Crystal & Symmetry & Functional & Result \\
\hline
Cr$_4$AlGeC$_2$ & P-6m2 & r2SCAN & density ρ 6.06 g/cm3; formation energy with respect to competing phases 8 meV atom⁻¹; D(E$_F$) 0.47 per eV per atom \\
Hg$_2$As$_3$Br & C2/c & r2SCAN+rVV10 & density ρ 7.68 g/cm3; formation energy with respect to competing phases -33 meV atom⁻¹; cohesive energy per atom 2.23 eV per atom \\
lithium hexafluorobismuthate & R-3 & r2SCAN & density ρ 5.18 g/cm3; formation energy with respect to competing phases -108 meV atom⁻¹ \\
Na4O(O2) & C2/m & r2SCAN+rVV10 & density ρ 2.47 g/cm3; formation energy with respect to competing phases 44 meV atom⁻¹; cohesive energy per atom 3.12 eV per atom \\